| Crystal | Symmetry | System | Theory | Remark | Result |
|---|---|---|---|---|---|
| indium gallium zinc oxide | P2/m, no. 10 | W_{In}-Sn_{Ga} complex, cation-ordered model, 6-fold O-coordinated In site, mean neighbour distance 2.19 Å, spin moment 1 μB at charge +3 and 2 μB at charge +2 | r2SCAN + one-dimensional multiphonon theory with HSE06 coupling | the same atoms are lower as another defect; the pair isn't bound at some charges; the repulsion is overstated; such values missed their lab check badly, and real capture can be far faster | σ_p(T = 300 K) for direct multiphonon capture of a hole at a defect of charge +2 6.7e-24 cm² |
| 4H-carborundum | P63mc, no. 186 | V_{C}-Sc_{Si} complex, hk pair with h on the C sublattice and k on the Si sublattice, net magnetic moment 1 μB when the charge is 0 and 0 μB when it is -1 | HSE06 + one-dimensional multiphonon theory | the spin is unsure; such values missed their lab check badly, and real capture can be far faster | σ_n (direct multiphonon, 300 K, q = 0) 4.9e-17 cm²; σ_n (direct multiphonon, 150 K, q = 0) 4e-17 cm²; σ_n (direct multiphonon, 450 K, q = 0) 7.8e-17 cm²; direct multiphonon electron capture coefficient at room temperature for the defect in charge state 0 9.6e-10 cm³/s; E_σ for electron capture near 300 K, initial charge state q = 0 0.02 eV |
| zinc-blende InP | F-43m | Ti on In's site, net spin 0 μB at charge +1 and 1 μB at charge 0 | HSE06 + one-dimensional multiphonon theory | depends on where the coupling is taken; such values missed their lab check badly, and real capture can be far faster | σ_p(T = 300 K) for direct multiphonon capture of a hole at a defect of charge 0 2.8e-21 cm²; σ_p(T = 150 K) for direct multiphonon capture of a hole at a defect of charge 0 4.9e-22 cm²; σ_p(T = 450 K) for direct multiphonon capture of a hole at a defect of charge 0 8.9e-21 cm²; hole capture coefficient C_p at room temperature by direct multiphonon capture, initial charge state 0 4e-14 cm³/s; activation energy of the hole capture cross section near 300 K for charge state 0 0.08 eV |
| gallium monoarsenide | - | Ag_{Ga} defect, overall spin moment 2 μB when the defect charge is 0, 1 μB when it is -1 | r2SCAN + one-dimensional multiphonon theory with HSE06 coupling | the carrier changes its orbital on the way; from an extrapolated curve; other routes probably dominate; such values missed their lab check badly, and real capture can be far faster | σ_p(T = 300 K) for direct multiphonon capture of a hole at a defect of charge -1 5.2e-15 cm² |
| tetragonal rutile tin(IV) oxide | - | Ga_{Sn} defect, overall spin moment 1 μB when the defect charge is 0, 0 μB when it is -1 | DD-r2SCAN + one-dimensional multiphonon theory with HSE06 coupling | the carrier changes its orbital on the way; from an extrapolated curve; near or past the s-wave limit, so it only shows fast capture; such values missed their lab check badly, and real capture can be far faster | σ_p(T = 300 K) for direct multiphonon capture of a hole at a defect of charge -1 2.2e-12 cm² |
| aluminium nitride | - | Be_{Al} defect, overall spin moment 1 μB when the defect charge is 0, 0 μB when it is -1 | r2SCAN + one-dimensional multiphonon theory with HSE06 coupling | from an extrapolated curve; near or past the s-wave limit, so it only shows fast capture; such values missed their lab check badly, and real capture can be far faster | σ_p(T = 300 K) for direct multiphonon capture of a hole at a defect of charge -1 7.6e-13 cm² |
| sapphire (aluminium oxide) | - | V_{O}-Ge_{Al} complex, overall spin moment 1 μB when the defect charge is +2, 0 μB when it is +1 | HISS + one-dimensional multiphonon theory with HSE06 coupling | one charge is never the lowest (negative U); depends on where the coupling is taken; such values missed their lab check badly, and real capture can be far faster | σ_p(T = 300 K) for direct multiphonon capture of a hole at a defect of charge +1 1.3e-19 cm² |
| hafnium zirconate | Pc, no. 7 | H_{i}-C_{O} complex, O site, CN = 2 Hf + 1 Zr, ⟨d⟩ = 2.11 Å, M = 1 μB (q = 0) and 0 μB (q = -1), metastable geometry for q = -1 | HSE06 + one-dimensional multiphonon theory | one charge is never the lowest (negative U); depends on where the coupling is taken; such values missed their lab check badly, and real capture can be far faster | σ_n (direct multiphonon, 300 K, q = 0) 4.6e-22 cm²; σ_n (direct multiphonon, 150 K, q = 0) 7.2e-23 cm²; σ_n (direct multiphonon, 450 K, q = 0) 3.9e-21 cm²; direct multiphonon electron capture coefficient at room temperature for the defect in charge state 0 4e-15 cm³/s; E_σ for electron capture near 300 K, initial charge state q = 0 0.11 eV |
| bixbyite indium sesquioxide | - | V_{In}-Sn_{In} complex, on In bonded to 6 O at 2.18 Å on average and In bonded to 6 O at 2.19 Å on average, magnetization 1 μB per cell at charge +1 and 0 μB per cell at charge 0 | HISS + one-dimensional multiphonon theory with HSE06 coupling | one charge is never the lowest (negative U); other routes probably dominate; such values missed their lab check badly, and real capture can be far faster | σ_n (direct multiphonon, 300 K, q = +1) 2.4e-17 cm² |
| m-hafnium dioxide | - | Lu_{Hf}-In_{Hf} complex, overall spin moment 1 μB when the defect charge is -1, 0 μB when it is -2, metastable arrangement when it is -2 | r2SCAN + one-dimensional multiphonon theory with HSE06 coupling | one charge is never the lowest (negative U); the pair isn't bound at some charges; the host also self-traps holes; from an extrapolated curve; near or past the s-wave limit, so it only shows fast capture; such values missed their lab check badly, and real capture can be far faster | σ_p(T = 300 K) for direct multiphonon capture of a hole at a defect of charge -2 1.6e-12 cm² |
| HfSiO4 | I41/amd | Mn on Hf's site, net spin 4 μB at charge +1 and 3 μB at charge 0 | HISS + one-dimensional multiphonon theory with HSE06 coupling | the spin is unsure; other routes probably dominate; such values missed their lab check badly, and real capture can be far faster | σ_p(T = 300 K) for direct multiphonon capture of a hole at a defect of charge 0 7.1e-17 cm² |
| anatase (titanium(IV) oxide) | - | Cr_{Ti} defect, overall spin moment 2 μB when the defect charge is 0, 3 μB when it is -1 | DD-r2SCAN + one-dimensional multiphonon theory with HSE06 coupling | the carrier changes its orbital on the way; the host also self-traps holes; from an extrapolated curve; other routes probably dominate; such values missed their lab check badly, and real capture can be far faster | σ_p(T = 300 K) for direct multiphonon capture of a hole at a defect of charge -1 8.8e-18 cm² |